Nb6NiPt in Pm-3; DFT-PBEsol; formation energy -0.3 eV/atom
HfVCo2B6 in C2/m; hybrid DFT (HSE06) (remark: doubtful: it includes the strain energy of another functional's geometry); formation energy -0.5 eV/atom
ZrFeCo in Imma; GAM (remark: doubtful: it includes the strain energy of another functional's geometry); formation energy -0.1 eV/atom
hexagonal SnAt2 in P6_3mc; GAM (remark: doubtful: it includes the strain energy of another functional's geometry); formation energy -0.6 eV/atom
tetragonal ZrGe5P8 in I-4; DFT-PBEsol; formation energy 0.0 eV/atom
rhombohedral BiHfBa2O6 in R-3; rMS-RPBEl; formation energy -2.4 eV/atom
tetragonal AlTlIr4Mn2 in P4/mmm; DFT-PBEsol (remark: not the ground state); formation energy -0.2 eV/atom
hexagonal NbCl5 in P6_3/mmc; r²SCAN+D3(BJ); formation energy -1.5 eV/atom; vs observed: NbCl5 (monoclinic, C2/m): formation enthalpy = -797.5 kJ/mol (298 K)
monoclinic NiPd2Si4 in C2/m; DFT (r2SCAN); formation energy -0.3 eV/atom
orthorhombic CuCo6Ti5 in Immm; hybrid DFT (HSE06); formation energy -0.1 eV/atom
Nb4AlGa in Cmmm; DFT (r2SCAN); formation energy -0.2 eV/atom
trigonal NbTaHf2S8 in P3m1; hybrid DFT (HSE06) (remark: doubtful: it includes the strain energy of another functional's geometry); formation energy -1.4 eV/atom
tetragonal SnAlAu2Ba in P4/nmm; TM; formation energy -0.6 eV/atom
Pd2InTe in P-6m2; OFR2; formation energy -0.5 eV/atom
tetragonal Rb2HCl in P4/mmm; rVV10; formation energy -1.2 eV/atom
tetragonal Au4Si in P4/nmm; DFT-PBEsol; formation energy 0.0 eV/atom